Computed values

| Formula | System | Theory | Remark | ΔG‡(25 °C, largest rise from reactants or any earlier minimum) [kJ mol⁻¹] | Common logarithm of the transition-state theory (TST) rate per bond per second in 1 molar etchant at 25 °C |
|---|---|---|---|---|---|
| aqueous Si(OH)$_{3}$-OSiH$_{3}$ + HF reaction (Si–O cleavage, SiO$_{2}$ cluster model) | extra explicit waters: 3, etchant: 1 M, mechanism: associative | DLPNO-CCSD(T)/CBS//B3LYP-D4 plus ωB97M-V/SMD solvation | this method missed its lab check | 66.8 | 1.1 |